First-principles data

Within r²SCAN+rVV10, C6H7K2NO9S (P-1, triclinic) is found to have a ⟨q_Bader⟩(K) of 0.90 e, a ⟨q_Bader⟩(C) of 0.27 e, a ⟨q_Bader⟩(O) of -1.16 e, a ⟨q_Bader⟩(N) of 0.22 e, a ⟨q_Bader⟩(H) of 0.40 e and a ⟨q_Bader⟩(S) of 3.98 e.
Na5NbS4Cl2 (Amm2, orthorhombic) was studied in r²SCAN+rVV10, where its ⟨q_Bader⟩(Na) equals 0.87 e, its ⟨q_Bader⟩(Nb) equals 1.97 e, its ⟨q_Bader⟩(S) equals -1.14 e and its ⟨q_Bader⟩(Cl) equals -0.88 e.